B on Te's site in 2H-MoTe2 [P63/mmc] was studied in DD-RSH-CAM, where its free-to-bound emission linewidth at 300 K (electron capture in charge state 0) equals 0.21 eV.

Sb_4 on single-layer WS$_{2}$ (unreacted on the surface) was studied in r2SCAN+rVV10 (remark: this method missed its lab check; the flat form isn't level), where its energy of the heaped or upright form less the flat-lying form equals -1.67 eV.

Within r2SCAN+rVV10, the reaction Hf* + 4 F* + 2 Hhfac(g) → HfF2(hfac)2(g) + 2 HF(g) at the added Hf atom (originally bonded to 6 F) on HfF$_{4}$(100) with an extra HfF$_{4}$ formula unit (1.52 nm² supercell) (remark: this method missed its lab check on which materials etch) is found to have an energy change of the overall reaction per etched atom of 1.59 eV.

the gas-phase reaction SbH2(NEtMe) → SbH + HNEtMe was studied in PBE0-D3(BJ) (remark: not checked against measurements), where its reaction enthalpy at 298 K equals 71.0 kJ mol⁻¹ and its ΔS$_{rxn}$ at 298 K and 1 bar equals 147 J/(mol K).